DFT results

| Formula | Symmetry | Case | Method | Result |
|---|---|---|---|---|
| TiMo$_3$ | R$\bar{3}$m, No. 166 | - | MACE-MPA-0 (machine-learned potential) | lowest Γ-point phonon frequency excluding acoustic modes (imaginary reported as negative) 177.1 cm^-1 |
| ordered In$_{0.5}$Ga$_{0.5}$Sb | P3m1, No. 156 | biaxially strained by +1% in the (0001) plane | PBEsol | lowest Γ-point phonon frequency excluding acoustic modes (imaginary reported as negative) 31.94 cm^-1 |
| CoNiCuGa | F-43m | - | MACE-MPA-0 (machine-learned potential) | lowest Γ-point phonon frequency excluding acoustic modes (imaginary reported as negative) 153.7 cm^-1 |
| Nb$_3$AsP$_2$ | C2, No. 5 | - | PET-OMAD-S (machine-learned potential) | lowest Γ-point phonon frequency excluding acoustic modes (imaginary reported as negative) 117.7 cm^-1 |
| TiS$_2$ | - | 2D sheet | PET-MAD-S 1.6 (machine-learned potential) | lowest Γ-point phonon frequency excluding acoustic modes (imaginary reported as negative) 131.5 cm^-1 |
| PtPdSi | P63/mmc | - | SevenNet-l3i5 (machine-learned potential) | lowest Γ-point phonon frequency excluding acoustic modes (imaginary reported as negative) -151.7 cm^-1 |
| LiCdPO$_4$ | I$\bar{4}$, No. 82 | biaxially strained by +1.6% in the (110) plane | PBE | lowest Γ-point phonon frequency excluding acoustic modes (imaginary reported as negative) 130.7 cm^-1; average high-frequency dielectric constant 2.766; n$_{avg}$ (long-wavelength limit, mean over directions) 1.663 |
| ordered Cd$_{0.5}$Zn$_{0.5}$S$_{0.75}$Se$_{0.25}$ | P3m1, No. 156 | biaxially strained by -3% in the (0001) plane | PBEsol | lowest Γ-point phonon frequency excluding acoustic modes (imaginary reported as negative) 25.68 cm^-1 |
| MgAl$_2$H$_8$ | - | 2D sheet | LDA | lowest Γ-point phonon frequency excluding acoustic modes (imaginary reported as negative) -273.2 cm^-1 |
| Mg2Zn5STe6 | R3m | - | SevenNet-0+D3(BJ) (machine-learned potential) | lowest Γ-point phonon frequency excluding acoustic modes (imaginary reported as negative) 18.51 cm^-1 |
| fluorite-type TiH$_2$ | - | biaxially strained by -1.5% in the (110) plane | PBE | lowest Γ-point phonon frequency excluding acoustic modes (imaginary reported as negative) 1035 cm^-1 |
| Al$_2$NP | R3m, No. 160 | - | PET-OMat-S (machine-learned potential) | lowest Γ-point phonon frequency excluding acoustic modes (imaginary reported as negative) 157.7 cm^-1 |
| Mo$_6$Al$_7$ | R$\bar{3}$m, No. 166 | - | SevenNet-0 (machine-learned potential) | lowest Γ-point phonon frequency excluding acoustic modes (imaginary reported as negative) -31.86 cm^-1 |
| NiAs-type TiAs | P6$_3$/mmc, No. 194 | - | PET-MAD-S 1.6 (machine-learned potential) | lowest Γ-point phonon frequency excluding acoustic modes (imaginary reported as negative) 187.8 cm^-1 |
| c-ZrO$_2$ | - | P = 3 GPa | PET-OMat-S (machine-learned potential) | lowest Γ-point phonon frequency excluding acoustic modes (imaginary reported as negative) 238.6 cm^-1 |
| PbCdSSe | P63mc | -2.25% uniaxial strain along [0001] | PBE | lowest Γ-point phonon frequency excluding acoustic modes (imaginary reported as negative) 11.60 cm^-1 |